DFT results

We ran PW91 on Mo(Ti) in TiHf2C3 in P2/m (1 of 4 replaced) (remark: doubtful: it includes the strain energy of another functional's geometry) and found that its ΔE_sub is 1.53 eV.
When Cu(Zr) in ordered Hf0.5Zr0.5O2 in Pc (1 of 4 replaced) is calculated with PBEsol, the ΔE_sub is 11.65 eV.
When Ga substituting for Ge (site 1 of 2) in GeSe2 in Fdd2 (1 in 12) is calculated with PBEsol, the ΔE_sub is 0.20 eV.
We ran PET-OMAD-S (machine-learned potential) on S(Sb) in ZrMgSb2 in R-3m (1 of 14 replaced) and found that its ΔE_sub is -1.84 eV.
We ran PBE on Hg substituting for In (site 3 of 3) in In3AlO6 in R3 (1 in 12) and found that its ΔE_sub is 4.61 eV.
When In(Si) (site 1 of 2) in ordered Ba0.5Sr0.5Si2 in P-3m1 (1 of 16 replaced) is calculated with MACE-MPA-0 (machine-learned potential), the ΔE_sub is 0.28 eV.
We ran PW91 on Bi substituting for Sn in Mg2SnSe3 in Immm (1 in 5) (remark: doubtful: it includes the strain energy of another functional's geometry) and found that its ΔE_sub is 1.23 eV.
We ran LDA on Li(Cu) in Sn3CuO4 in P4mm (1 of 4 replaced) and found that its ΔE_sub is -2.59 eV.
When Na(Mg) (site 3 of 3) in ZnMg5O6 in Cmmm (1 of 20 replaced) is calculated with SevenNet-0+D3(BJ) (machine-learned potential), the ΔE_sub is 2.71 eV.
We ran AM05 on Cl(I) in Th2SbO2I in P4mm (1 of 4 replaced) (remark: doubtful: it includes the strain energy of another functional's geometry) and found that its ΔE_sub is -0.95 eV.
When Ta substituting for Ti in Na2CuTiS4 in P-6m2 (1 in 4) is calculated with PET-MAD-S 1.6 (machine-learned potential), the ΔE_sub is 0.43 eV.
When Ta(Nb) (site 4 of 4) in ordered NbSe1.75Te0.25 in P3m1 (1 of 12 replaced) is calculated with LDA (remark: doubtful: it includes the strain energy of another functional's geometry), the ΔE_sub is 0.15 eV.
When N substituting for O (site 5 of 6) in Mg2CdZn3O6 in P3m1 (1 in 18) is calculated with PBE, the ΔE_sub is 4.43 eV.
We ran PBE on Hf(Sc) (site 1 of 2) in InSc2YN4 in I-4m2 (1 of 8 replaced) (remark: doubtful) and found that its ΔE_sub is 0.07 eV.
When Bi(Ge) in ordered Ge0.5Si0.5O2 in Cmmm (1 of 4 replaced) is calculated with PET-OMat-S (machine-learned potential), the ΔE_sub is 4.99 eV.
We ran PBE on Cl substituting for Se (next to 3 Pt) in SnPtSe4 in P-3m1 (1 in 16) (remark: doubtful: it includes the strain energy of another functional's geometry) and found that its ΔE_sub is 0.42 eV.
When Rh(Pt) in sperrylite (PtAs2) (1 of 8 replaced) is calculated with r2SCAN+rVV10 (remark: doubtful: it includes the strain energy of another functional's geometry), the ΔE_sub is 0.35 eV.
When Nb(V) in NiCoV2Si2 in P-4m2 (1 of 8 replaced) is calculated with PET-OMat-S (machine-learned potential), the ΔE_sub is 0.05 eV.
When Zn substituting for Ga in wurtzite GaAs in P63mc (1 in 24) is calculated with PET-MAD-S 1.6 (machine-learned potential), the ΔE_sub is 0.40 eV.
We ran PBE on Ag(Zn) (site 3 of 3) in ordered Mg0.4Zn0.6Te in Cm (1 of 9 replaced) (remark: doubtful: it includes the strain energy of another functional's geometry) and found that its ΔE_sub is 1.26 eV.
We ran MACE-MPA-0 (machine-learned potential) on Zn substituting for Al (site 3 of 3) in Al7Te10 in R32 (1 in 14) and found that its ΔE_sub is 0.20 eV.
We ran r²SCAN on Zr(Ti) (site 2 of 2) in ordered TiSi0.75Ge0.25 in Fmmm (1 of 16 replaced) and found that its ΔE_sub is 0.13 eV.
We ran SevenNet-0 (machine-learned potential) on Li substituting for Cu in YCu2Er in Fm-3m (1 in 16) and found that its ΔE_sub is 0.69 eV.
When Zn substituting for Ga in In2GaAlO6 in P-6m2 (1 in 4) is calculated with PBE (remark: doubtful: it includes the strain energy of another functional's geometry), the ΔE_sub is 2.50 eV.
When Cl(O) (next to 5 Ca and 1 Cd) in CdCa3O4 in Cmmm (1 of 16 replaced) is calculated with PBEsol, the ΔE_sub is 3.75 eV.
We ran PET-OMAD-S (machine-learned potential) on Cl(S) in Pb2Rh3S2 in R-3m (1 of 8 replaced) and found that its ΔE_sub is 0.45 eV.
We ran PBEsol on As(Se) in ordered PbS0.5Se0.5 in Pmmn (1 of 8 replaced) (remark: doubtful: it includes the strain energy of another functional's geometry) and found that its ΔE_sub is 1.41 eV.
We ran PBE+D3 on C(N) in Li3N-type Na3N (1 of 8 replaced) (remark: doubtful: the cell isn't fully relaxed) and found that its ΔE_sub is 3.56 eV.
We ran r²SCAN on B(C) in ordered Ta0.5Nb0.5C in R-3m (1 of 14 replaced) and found that its ΔE_sub is 0.06 eV.
We ran PET-OMat-S (machine-learned potential) on Ag(Cd) in Cd2Zr in Fd-3m (1 of 16 replaced) and found that its ΔE_sub is 0.14 eV.
When P(S) (site 5 of 6) in Zn2HgS3 in P3m1 (1 of 18 replaced) is calculated with vdW-DF2 (remark: doubtful: it includes the strain energy of another functional's geometry), the ΔE_sub is 1.67 eV.
We ran r²SCAN on N(O) (next to 1 Co, 1 Pt and 2 Zn) in CoZnPt2O4 in P2/m (1 of 16 replaced) (remark: doubtful: it includes the strain energy of another functional's geometry) and found that its ΔE_sub is 3.04 eV.